Computed values

Task: estimate the PBEsol+D3(BJ) result for the (100) surface of ordered Ga0.25Al0.75 (P2_1/m) (13.3 Å slab) (remark: doubtful: it includes the strain energy of another functional's geometry).
Answer: surface formation energy 1.24 J m⁻²

Q: What does PBEsol give for the (11-20) surface of InBP2 (R3m) (5.4 Å slab)?
A: The surface formation energy is 0.20 J m⁻².

Task: estimate the PBEsol result for the (110) surface of Co2FeAl intermetallic (Fm-3m) (4.0 Å slab).
Answer: surface formation energy 2.55 J m⁻²

Task: estimate the PBE+U result for the (111) surface of Cu2O (Pn-3m) (9.8 Å film) (remark: doubtful: it includes the strain energy of another functional's geometry).
Answer: surface formation energy 0.65 J m⁻²

Task: estimate the MACE-MPA-0 (machine-learned potential) result for the (001) surface of iron palladium silicide FePdSi2 (P2_1) (9.3 Å slab).
Answer: surface formation energy 1.49 J m⁻²

Q: What does PBEsol give for the (110) surface of W (Im-3m) (9.0 Å slab)?
A: The surface formation energy is 3.59 J m⁻².
In the lab, W (Im-3m) shows a mean surface energy of 3 J/m².

Q: What does r2SCAN+rVV10 give for the (001) surface of tetragonal GeO2 (8.7 Å slab) (remark: doubtful: it includes the strain energy of another functional's geometry)?
A: The surface formation energy is 2.61 J m⁻².

Q: What does MACE-MPA-0 (machine-learned potential) give for the (11-20) surface of ordered Hf0.5Zr0.5N (P-6m2) (6.3 Å slab)?
A: The surface formation energy is 2.19 J m⁻².

Q: What does MACE-MPA-0 (machine-learned potential) give for the (010) surface of ordered In0.5Al0.5Bi (Amm2) (9.1 Å slab)?
A: The surface formation energy is 0.27 J m⁻².

Q: What does CHGNet 0.3.0 (machine-learned potential) give for the (100) surface of ordered Hf0.5Ti0.5O2 (C2) (7.3 Å slab)?
A: The surface formation energy is 0.84 J m⁻².

Task: estimate the PET-OMat-S (machine-learned potential) result for the (100) surface of Pd2Ni5 intermetallic (C2/m) (12.5 Å slab).
Answer: surface formation energy 1.96 J m⁻²

Task: estimate the PET-MAD-S 1.6 (machine-learned potential) result for the (11-20) surface of AgCuAl (P3m1) (5.6 Å film).
Answer: surface formation energy 1.19 J m⁻²

Task: estimate the PBEsol result for the (11-20) surface of CoNi intermetallic (P-6m2) (6.1 Å slab).
Answer: surface formation energy 2.92 J m⁻²

Task: estimate the r2SCAN result for the (110) surface of ZrCoBi intermetallic (F-43m) (11.0 Å slab).
Answer: surface formation energy 1.59 J m⁻²

Task: estimate the PBEsol result for the (100) surface of ordered Zr0.5Ti0.5Si (P2_1/m) (10.3 Å slab).
Answer: surface formation energy 2.02 J m⁻²

Task: estimate the PBE result for the (11-20) surface of ordered In0.5Al0.5N (P3m1) (5.0 Å slab).
Answer: surface formation energy 1.46 J m⁻²